Calculated properties

transition-state theory on ωB97M-V//r2SCAN+rVV10 run on amorphous SiO2 with 4.1 OH/nm², reaction O-H* + Ru(PhEt)(Et-chd) → O-Ru(PhEt)(Et-chd·H)* (Ru(PhEt)(Et-chd) = (1-ethyl-1,4-cyclohexadiene)(ethylbenzene)ruthenium) at a full inhibitor layer of (dimethylamino)trimethylsilane (bound by SiMe3(NMe2) + H* → SiC3H9* + C2H7N; 2.8 per nm²), 1.45 nm² cell, gas at 10 Pa (remark: not checked against measurements; a higher saddle may lie on the way; a spectator ligand has slipped on or left its metal; an unconfirmed saddle; crowded by its periodic images; one patch of a glass that a learned potential made; the slab has a lower form; with estimated vibrations) finished: Arrhenius activation energy of the reaction from the adsorbed state at 250 °C = 3.70 eV, log10 of the rate constant from the adsorbed state in s⁻¹ at 250 °C = -22.7, lg(r_f / s⁻¹) per site, reverse reaction excluded, T = 250 °C = -31.5
transition-state theory on optB88-vdW//r2SCAN+rVV10 run on clean Ru(0001), reaction Hf(NMe2)4 → C8H23HfN4* + H* (by C-H scission; Hf(NMe2)4 = tetrakis(dimethylamido)hafnium) at a full inhibitor layer of thiophene (bound by thiophene → C4H4S*; 2.5 per nm²), 1.57 nm² cell, gas at 10 Pa (remark: not checked against measurements; with estimated vibrations) finished: Arrhenius activation energy of the reaction from the adsorbed state at 250 °C = 0.57 eV, log10 of the rate constant from the adsorbed state in s⁻¹ at 250 °C = 7.6, lg(k_rev/s⁻¹), T = 250 °C = 11.3, log10 of the probability of reaction per gas-surface collision at 250 °C = -4.7
transition-state theory on ωB97M-V//r2SCAN+rVV10 run on amorphous HfO2 with 6.7 OH per nm², reaction [C2H3O2]* + Hf(MeCp)2Me(OMe) → Me* + [C2H3O2]Hf(MeCp)2(OMe)* (Hf(MeCp)2Me(OMe) = methoxo(methyl)bis(methylcyclopentadienyl)hafnium) at a full inhibitor layer of acetic acid (bound by AcOH + OH* → C2H3O2* + H2O; 6.7 per nm²), 1.19 nm² cell, gas at 10 Pa (remark: not checked against measurements; one patch of a glass that a learned potential made; other bonds change too; with estimated vibrations) finished: Arrhenius activation energy of the reaction from the adsorbed state at 250 °C = 1.91 eV, log10 of the rate constant from the adsorbed state in s⁻¹ at 250 °C = -7.6, lg(k_rev/s⁻¹), T = 250 °C = 10.7, lg(r_f / s⁻¹) per site, reverse reaction excluded, T = 250 °C = -13.5
transition-state theory on rev-vdW-DF2//r2SCAN+rVV10 run on clean Mo(110), reaction EtOH → OEt* + H* (by O-H scission; EtOH = ethanol), 1.12 nm² cell, gas at 10 Pa (remark: this method missed its lab check on sticking probabilities) finished: Arrhenius activation energy of the reaction from the adsorbed state at 250 °C = 0.08 eV, log10 of the rate constant from the adsorbed state in s⁻¹ at 250 °C = 12.3, lg(k_rev/s⁻¹), T = 250 °C = -3.4, log10 of the probability of reaction per gas-surface collision at 250 °C = 0.0
transition-state theory on r2SCAN+rVV10 run on a-Si3N4 with 4.3 NH2/nm² and 4.3 NH/nm², reaction N-H* + Hf(NMe2)4 → N-Hf(NMe2)3* + HNMe2 (Hf(NMe2)4 = tetrakis(dimethylamido)hafnium) at a full inhibitor layer of 2,2,6,6-tetramethyl-3,5-heptanedione (enol) (bound by Hthd + NH2* → C11H19O2* + NH3; 1.7 per nm²), less one molecule per cell,, 1.16 nm² cell, gas at 10 Pa (remark: not checked against measurements; its edge-sharing tetrahedra may be unusually reactive; one patch of a glass that a learned potential made; the reference layer relaxed to a lower form; the slab has a lower form; with estimated vibrations) finished: Arrhenius activation energy of the reaction from the adsorbed state at 250 °C = 0.98 eV, base-10 logarithm of the Arrhenius A factor for reaction from the adsorbed precursor state in s⁻¹ at 250 °C = 7.4, log10 of the rate constant from the adsorbed state in s⁻¹ at 250 °C = -2.0, lg(k_rev/s⁻¹), T = 250 °C = 3.8, log10 of the probability of reaction per gas-surface collision at 250 °C = -12.0
transition-state theory on rev-vdW-DF2//r2SCAN+rVV10 run on clean Cu(111), reaction Hf(OtBu)4 → C16H35HfO4* + H* (by C-H scission; Hf(OtBu)4 = tetrakis(tert-butoxo)hafnium) at a full inhibitor layer of pyridine (bound by pyridine → C5H4N* + ½ H2; 4.7 per nm²), less one molecule per cell,, 1.48 nm² cell, gas at 10 Pa (remark: not checked against measurements; with estimated vibrations) finished: Arrhenius activation energy of the reaction from the adsorbed state at 250 °C = 1.68 eV, log10 of the rate constant from the adsorbed state in s⁻¹ at 250 °C = -4.6, lg(k_rev/s⁻¹), T = 250 °C = 9.8, log10 of the probability of reaction per gas-surface collision at 250 °C = -18.9
transition-state theory on optB88-vdW//r2SCAN+rVV10 run on bare W(110), reaction HfCp2Cl2 → C10H9Cl2Hf* + H* (by C-H scission; HfCp2Cl2 = dichlorobis(cyclopentadienyl)hafnium) at a full inhibitor layer of aniline (bound by aniline → C6H6N* + ½ H2; 2.0 per nm²), 1.48 nm² cell, gas at 10 Pa (remark: not checked against measurements; with estimated vibrations) finished: Arrhenius activation energy of the reaction from the adsorbed state at 250 °C = 0.70 eV, log10 of the rate constant from the adsorbed state in s⁻¹ at 250 °C = 6.4, lg(k_rev/s⁻¹), T = 250 °C = 4.1, log10 of the probability of reaction per gas-surface collision at 250 °C = -1.5
transition-state theory on r2SCAN+rVV10 run on bare TiN(100), reaction Ru(EtCp)(dmpd) → Ru(EtCp)* + dmpd* (Ru(EtCp)(dmpd) = (2,4-dimethylpentadienyl)(ethylcyclopentadienyl)ruthenium) at a full inhibitor layer of aniline (bound by aniline → C6H6N* + ½ H2; 4.5 per nm²), less one molecule per cell,, 1.78 nm² cell, gas at 10 Pa (remark: not checked against measurements; a structure isn't fully relaxed; from a constrained structure, not a true saddle; its electronic state is in doubt; the inhibitors move aside, over an unknown barrier; with estimated vibrations) finished: Arrhenius activation energy of the reaction from the adsorbed state at 250 °C = 4.27 eV, base-10 logarithm of the Arrhenius A factor for reaction from the adsorbed precursor state in s⁻¹ at 250 °C = 13.6, log10 of the rate constant from the adsorbed state in s⁻¹ at 250 °C = -27.6
transition-state theory on r2SCAN+rVV10 run on amorphous Al2O3 with 7.2 OH/nm², reaction O-H* + Hf(OtBu)4 → O-Hf(OtBu)3* + tBuOH (Hf(OtBu)4 = tetrakis(tert-butoxo)hafnium), 2.22 nm² cell, gas at 10 Pa (remark: this method missed its lab check on sticking probabilities; an approximate top, which may be no true saddle; includes a surface proton's move; one patch of a glass that a learned potential made; other bonds change too; the slab has a lower form) finished: Arrhenius activation energy of the reaction from the adsorbed state at 250 °C = 0.21 eV, base-10 logarithm of the Arrhenius A factor for reaction from the adsorbed precursor state in s⁻¹ at 250 °C = 12.3, log10 of the rate constant from the adsorbed state in s⁻¹ at 250 °C = 10.2